Compound, Symmetry, System, Theory, Remark, Result, expt.
Ca2PdAu, Fm-3m, -, r²SCAN, -, absorption of a small sphere in water (400 to 700 nm) 33 μm²/μm³; absorption of a small sphere in water (700 to 1350 nm) 5.7 μm²/μm³, -
CsAgMnSe2, I-4m2, -, r²SCAN+rVV10 shifted to the HSE06 gap, -, refractive index at 589 nm (across c) 2.63; refractive index at 589 nm (along c) 2.48, -
CaPtO3, Pnma, -, r²SCAN, -, r2SCAN gap without the coupling 1.03 eV, -
Zr5CN4, R-3m, -, r²SCAN, -, wavelength (dip in reflectance) 400 nm; reflectance (dip in reflectance) 11 %, -
Ti8Nb, I4/mmm, -, r²SCAN, "metallic, and in good metals electrons carry most of the heat", bulk over shear modulus 3.72; longitudinal sound speed 5.65 km/s; transverse sound speed 2.51 km/s; mean sound speed 2.84 km/s; Debye temperature 326 K; minimum lattice thermal conductivity 0.88 W/(m K), -
TiTaRh2, P4/mmm, -, r²SCAN, -, quadrupole coupling size (Ta) 341 MHz; highest NQR line (Ta) 73.0 MHz; field gradient Vzz (Rh) -2.36 ×10²¹ V/m²; field gradient's asymmetry (Rh) 0.00, -
Ca2PtN2, I4/mmm, -, r²SCAN shifted to the HSE06 gap, -, refractive index at 589 nm (across c) 3.94; refractive index at 589 nm (along c) 7.08, -
Ca2Ir4Ge3As, P-4m2, Mössbauer hyperfine parameters of 193Ir, r²SCAN, -, mean isomer shift against Ir metal 0.10 mm/s, -
CsRb2Sb2Cl9, P-3m1, -, r²SCAN + spin-orbit coupling, -, r2SCAN gap with the coupling 2.12 eV, -
YMgAgGa, F-43m, -, r²SCAN, -, bulk modulus 71 GPa, -
MnOs2F12, P-1, -, HSE, -, sizes of the largest moments within atomic spheres (Mn) 4.24 μB; sizes of the largest moments within atomic spheres (Os) 1.37 μB; sizes of the largest moments within atomic spheres (F) 0.16 μB, -
SrV3O7, Pmmn, -, r²SCAN+U, -, gap slope with pressure -43.6 meV/GPa; calculated gap slope with log volume 1.51 eV; calculated least direct gap slope with log volume 1.29 eV; log moment slope with log volume 0.11; hydrostatic bulk modulus 34.7 GPa, -
Ba2IrNSe, P4/mmm, -, r²SCAN+rVV10, -, "electrons per atom (filled shells, Se 4p) 5.3; band centre from the Fermi level (filled shells, Se 4p) -2.05 eV", -
Sc6Rh7Ga16, Fm-3m, -, r²SCAN, -, mean Bader charge (Sc) 1.50 e; mean Bader charge (Rh) -1.21 e; mean Bader charge (Ga) -0.03 e, -
C18H18O4S2, C2, -, r²SCAN+rVV10, -, mean Bader charge (C) 0.18 e; mean Bader charge (H) 0.07 e; mean Bader charge (O) -1.19 e; mean Bader charge (S) 0.15 e, -
BaMg5Au3, Cmcm, -, r²SCAN, -, states at the Fermi level 0.53 per eV per atom, -
V5Ru6Zn, Cmmm, -, r²SCAN, -, shear modulus 110 GPa; Young's modulus 288 GPa; Poisson ratio 0.31; density 9.63 g/cm³; hydrostatic bulk modulus 255 GPa; universal anisotropy index 0.03, -
AgIrCl2F4, C2/m, -, r²SCAN, -, magnetisation 0.17 T; spin polarisation at Fermi level -84 %, -
Rb4ZnH6, Cm, -, HSE, -, calculated band gap 4.11 eV, -
YAu6In, C2/m, -, r²SCAN, -, width of hyperbolic range 0.00 eV; mean interband ε2 from 800 to 2500 nm 51, -
Th2Fe17, R-3m, -, r²SCAN + spin-orbit coupling, -, magnetic anisotropy constant 6.90 MJ/m³; magnetic anisotropy energy 0.68 meV per magnetic atom; magnetic anisotropy field 9.4 T; magnetic hardness parameter 1.59; bound on the energy product 678 kJ/m³; spin magnetisation 1.85 T, "saturation moment per atom 1.57 μB (Th2Zn17 type, 0 K)"
Ca2Zn4InGa3, P-4m2, -, r²SCAN, -, energy of formation -0.38 eV/atom, -
PbEu2S3, P-3m1, -, r²SCAN+rVV10, -, "electrons per atom (filled shells, S 3p) 4.6; band centre from the Fermi level (filled shells, S 3p) -4.04 eV", -
Ba3Au8, Immm, -, r²SCAN, -, plasma frequency 3.31 eV; rms Fermi velocity 6.39 ×10⁵ m/s; resistivity times mean free path 30.9 ×10⁻¹⁶ Ω m²; lowest plasma frequency 2.43 eV; highest plasma frequency 4.07 eV; resistivity times mean free path along best axis 21.5 ×10⁻¹⁶ Ω m², -